{"compound": "polar orthorhombic (Pca21) Hf0.5Zr0.5O2 with Sc on 6.25% of the cation sites and compensating vacancies on 1.56% of the O sites", "system": "clamped to the polar phase's (001) plane at -2% biaxial strain, in its own lowest orientation, one quasi-random Hf15Zr15Sc2O63 cell", "method": "r²SCAN", "remark": "not checked against measurements", "calculated energy gap (counting any defect levels) [eV]": 3.98}
{"compound": "HfO2 with the monoclinic P21/c structure, La acceptors on 12.5% of the cation sublattice, O-site vacancies (3.12%) providing charge compensation", "system": "stress-free, one quasi-random Hf28La4O62 cell", "method": "HSE06 on r2SCAN+rVV10 geometries", "remark": "not checked against measurements", "calculated energy gap (counting any defect levels) [eV]": 5.29}
{"compound": "h-BN-like ZnO with 4.17% Cd substitution on the cation sublattice, layers constrained to be planar", "system": "stress-free, one quasi-random Zn46Cd2O48 cell", "method": "HSE06 on r2SCAN+rVV10 geometries", "remark": "this method missed its lab check", "calculated energy gap (counting any defect levels) [eV]": 2.62}
{"compound": "ZrO2 in the monoclinic P21/c phase, Ga substituting on 6.25% of cation sites and F on 3.12% of anion sites", "system": "stress-free, one quasi-random Zr30Ga2O62F2 cell", "method": "GGA-PBEsol", "remark": "not checked against measurements", "calculated energy gap (counting any defect levels) [eV]": 3.57}